Simulation summary

ScAuSn, (10-10)-oriented film, about 8 Å thick (on the ordered crystal's own axes), with Pd for the outermost Au; HSE06 hybrid DFT; average DOS within approximately ±0.2 eV of the Fermi level 0.548 states/eV per atom